DFT results

Task: estimate the Boltzmann equation in r²SCAN+U result for MoAlO₃ (#11).
Answer: relative contribution of phonon coherences to the lattice thermal conductivity at 300 K (BTE, r2SCAN+U) 0.71 % and mean relative phonon linewidth at 300 K (r2SCAN+U) 0.9 %

Task: estimate the Boltzmann equation in r²SCAN+U result for VB₂O₄ (#15).
Answer: relative contribution of phonon coherences to the lattice thermal conductivity at 300 K (BTE, r2SCAN+U) 0.82 % and mean phonon Γ/ω at 300 K (r2SCAN+U BTE) 0.48 %

Q: What does Boltzmann equation in r²SCAN+U give for Y2Mn2O7 (Fd-3m)?
A: The relative contribution of phonon coherences to the lattice thermal conductivity at 300 K (BTE, r2SCAN+U) is 11.00 % and the mean phonon Γ/ω at 300 K (r2SCAN+U BTE) is 2.40 %.

Q: What does Boltzmann equation in r²SCAN+U give for CoCu₂SiO₅ (#12)?
A: The relative contribution of phonon coherences to the lattice thermal conductivity at 300 K (BTE, r2SCAN+U) is 10.00 % and the mean phonon Γ/ω at 300 K (r2SCAN+U BTE) is 3.40 %.

Task: estimate the Boltzmann equation in r²SCAN+U result for MoMg₂O₄ (#91).
Answer: relative contribution of phonon coherences to the lattice thermal conductivity at 300 K (BTE, r2SCAN+U) 4.00 % and mean phonon Γ/ω at 300 K (r2SCAN+U BTE) 0.90 %

Task: estimate the Boltzmann equation in r²SCAN+U result for Mn2VO5 (C2/c).
Answer: relative contribution of phonon coherences to the lattice thermal conductivity at 300 K (BTE, r2SCAN+U) 18.46 % and mean phonon Γ/ω at 300 K (r2SCAN+U BTE) 3.42 %

Q: What does Boltzmann equation in r²SCAN+U give for NiCu₂O₂ (#15)?
A: The relative contribution of phonon coherences to the lattice thermal conductivity at 300 K (BTE, r2SCAN+U) is 3.84 % and the mean phonon Γ/ω at 300 K (r2SCAN+U BTE) is 1.69 %.

Task: estimate the Boltzmann equation in r²SCAN+U+rVV10 result for Cu₃K₂Ge₅O₁₄ (#2).
Answer: relative contribution of phonon coherences to the lattice thermal conductivity at 300 K (BTE, r2SCAN+U) 19.55 % and vdW-corrected r2SCAN+U average fractional phonon linewidth at 300 K 3.01 %

Q: What does Boltzmann equation in r²SCAN+U give for NiMgGe₂O₆ (#15)?
A: The relative contribution of phonon coherences to the lattice thermal conductivity at 300 K (BTE, r2SCAN+U) is 3.06 % and the mean phonon Γ/ω at 300 K (r2SCAN+U BTE) is 1.18 %.

Q: What does Boltzmann equation in r²SCAN+U give for Li4Fe(As3O9)2·4H2O (P-1)?
A: The relative contribution of phonon coherences to the lattice thermal conductivity at 300 K (BTE, r2SCAN+U) is 47.22 % and the mean relative phonon linewidth at 300 K (r2SCAN+U) is 6.6 %.

Q: What does Boltzmann equation in r²SCAN+U give for CrPrTeO₆ (#163)?
A: The relative contribution of phonon coherences to the lattice thermal conductivity at 300 K (BTE, r2SCAN+U) is 4.24 % and the mean phonon Γ/ω at 300 K (r2SCAN+U BTE) is 0.98 %.

Q: What does Boltzmann equation in r²SCAN+U give for LiNbO3-type ZnTiO3 (R3c)?
A: The relative contribution of phonon coherences to the lattice thermal conductivity at 300 K (BTE, r2SCAN+U) is 10.93 %, the κL,max/κL,min at 300 K from the r²SCAN+U phonon BTE is 1.11, the lowest directional κL at 300 K (r2SCAN+U, phonon BTE) is 5.37 W/(m K), the mean phonon Γ/ω at 300 K (r2SCAN+U BTE) is 3.32 % and the r2SCAN+U BTE lattice thermal conductivity κ_lat at 300 K, averaged over x, y and z is 5.56 W/(m K).

Task: estimate the Boltzmann equation in r²SCAN+U result for MgTiVP₃O₁₂ (#161).
Answer: relative contribution of phonon coherences to the lattice thermal conductivity at 300 K (BTE, r2SCAN+U) 23.32 % and mean phonon Γ/ω at 300 K (r2SCAN+U BTE) 2.36 %

Q: What does Boltzmann equation in r²SCAN+U give for HfV2O6 (C2/m)?
A: The relative contribution of phonon coherences to the lattice thermal conductivity at 300 K (BTE, r2SCAN+U) is 4.88 % and the mean phonon Γ/ω at 300 K (r2SCAN+U BTE) is 2.28 %.

Task: estimate the Boltzmann equation in r²SCAN+U result for BiNiO₅As (#2).
Answer: relative contribution of phonon coherences to the lattice thermal conductivity at 300 K (BTE, r2SCAN+U) 4.91 % and mean relative phonon linewidth at 300 K (r2SCAN+U) 1.9 %

Task: estimate the Boltzmann equation in r²SCAN+U result for Ag₂BaO₄ (#88).
Answer: relative contribution of phonon coherences to the lattice thermal conductivity at 300 K (BTE, r2SCAN+U) 2.70 %, κL,max/κL,min at 300 K from the r²SCAN+U phonon BTE 1.07, lowest directional κL at 300 K (r2SCAN+U, phonon BTE) 9.47 W/(m K), mean relative phonon linewidth at 300 K (r2SCAN+U) 1.6 % and mean phonon thermal conductivity κph at 300 K calculated using r2SCAN with a Hubbard U correction 9.67 W/(m K)

Task: estimate the Boltzmann equation in r²SCAN+U result for Mg2VSbO6 (R3).
Answer: relative contribution of phonon coherences to the lattice thermal conductivity at 300 K (BTE, r2SCAN+U) 3.00 % and mean relative phonon linewidth at 300 K (r2SCAN+U) 1.1 %

Q: What does Boltzmann equation in r²SCAN+U+rVV10 give for ZrSiO₃ (#148)?
A: The relative contribution of phonon coherences to the lattice thermal conductivity at 300 K (BTE, r2SCAN+U) is 3.73 %, the lowest directional κL at 300 K (r2SCAN+U, phonon BTE) is 8.62 W/(m K), the κL,max/κL,min at 300 K from the r²SCAN+U phonon BTE is 1.00, the mean phonon Γ/ω at 300 K (r2SCAN+U BTE) is 1.59 % and the r2SCAN+U BTE lattice thermal conductivity κ_lat at 300 K, averaged over x, y and z is 8.62 W/(m K).

Task: estimate the Boltzmann equation in r²SCAN+U+rVV10 result for CrScBr₆ (#163).
Answer: relative contribution of phonon coherences to the lattice thermal conductivity at 300 K (BTE, r2SCAN+U) 5.57 % and vdW-corrected r2SCAN+U average fractional phonon linewidth at 300 K 1.7 %

Q: What does Boltzmann equation in r²SCAN+U give for CdNi2TeO6 (R3)?
A: The relative contribution of phonon coherences to the lattice thermal conductivity at 300 K (BTE, r2SCAN+U) is 3.03 % and the mean phonon Γ/ω at 300 K (r2SCAN+U BTE) is 1.76 %.

Q: What does Boltzmann equation in r²SCAN+U give for VMgO₃ (#63)?
A: The relative contribution of phonon coherences to the lattice thermal conductivity at 300 K (BTE, r2SCAN+U) is 2.51 % and the mean relative phonon linewidth at 300 K (r2SCAN+U) is 1.7 %.

Q: What does Boltzmann equation in r²SCAN+U give for Ni₂ZnO₄ (#88)?
A: The relative contribution of phonon coherences to the lattice thermal conductivity at 300 K (BTE, r2SCAN+U) is 2.00 % and the mean phonon Γ/ω at 300 K (r2SCAN+U BTE) is 1.00 %.

Task: estimate the Boltzmann equation in r²SCAN+U+rVV10 result for triclinic copper metavanadate.
Answer: relative contribution of phonon coherences to the lattice thermal conductivity at 300 K (BTE, r2SCAN+U) 8.08 % and vdW-corrected r2SCAN+U average fractional phonon linewidth at 300 K 2.75 %

Task: estimate the Boltzmann equation in r²SCAN+U result for Fe₂O₅P (#15).
Answer: relative contribution of phonon coherences to the lattice thermal conductivity at 300 K (BTE, r2SCAN+U) 15.75 % and mean relative phonon linewidth at 300 K (r2SCAN+U) 3.0 %

Task: estimate the Boltzmann equation in r²SCAN+U result for VSbO₅ (#15).
Answer: relative contribution of phonon coherences to the lattice thermal conductivity at 300 K (BTE, r2SCAN+U) 9.00 %, κL,max/κL,min at 300 K from the r²SCAN+U phonon BTE 1.83, lowest directional κL at 300 K (r2SCAN+U, phonon BTE) 3.16 W/(m K), mean phonon Γ/ω at 300 K (r2SCAN+U BTE) 2.50 % and mean phonon thermal conductivity κph at 300 K calculated using r2SCAN with a Hubbard U correction 4.30 W/(m K)

Task: estimate the Boltzmann equation in r²SCAN+U result for manganese(III) arsenate (#14).
Answer: relative contribution of phonon coherences to the lattice thermal conductivity at 300 K (BTE, r2SCAN+U) 15.38 % and mean phonon Γ/ω at 300 K (r2SCAN+U BTE) 2.67 %

Task: estimate the Boltzmann equation in r²SCAN+U result for Ta₂Ni₄O₉ (#165).
Answer: relative contribution of phonon coherences to the lattice thermal conductivity at 300 K (BTE, r2SCAN+U) 5.44 % and mean phonon Γ/ω at 300 K (r2SCAN+U BTE) 2.10 %

Q: What does Boltzmann equation in r²SCAN+U+rVV10 give for MoLaO₃ (#62)?
A: The relative contribution of phonon coherences to the lattice thermal conductivity at 300 K (BTE, r2SCAN+U) is 7.00 % and the mean phonon Γ/ω at 300 K (r2SCAN+U BTE) is 2.10 %.